| compound | space group | method | result |
|---|---|---|---|
| AgNiRhRu | Cmm2 | DFT (PBEsol) | ρ_calc 11.21 g cm⁻³; average distance from each atom to its closest neighbor 2.498 Å; a 2.739 Å; b-axis length 4.465 Å; c 8.973 Å; ⟨dNN⟩ (Ag site, 10-fold coordination) 2.713 Å |
| OsSe2Br12 | C2/m | hybrid DFT (HSE06) | calculated bandgap 1.24 eV |
| Al8Cu2Ni2W3Ru | Fmmm | BEEF-vdW | formation enthalpy -0.22 eV per atom |
| Mo2Nb4ZrHfC6 | Pm | DFT (PBEsol) | formation enthalpy -0.51 eV per atom |